DFT results

W(110) slab with a p(2×1) array of O adatoms in threefold-coordinated hollows (½ monolayer), surface W atom (bonded to 2 O and 10 W; 1.1 Å below the surface's top heavy atom; one of 8 alike); r2SCAN+rVV10; shortest bond length W-O: 2.05 Å; longest bond length W-O: 2.07 Å; shortest bond length W-W: 2.63 Å; longest bond length W-W: 3.19 Å